Simulation summary

Formula & Space group & Theory & Bulk modulus [GPa] \\
\hline
ordered In$_{0.2}$Al$_{0.8}$P & #160 & PET-OMAD-S (machine-learned potential) & 79 \\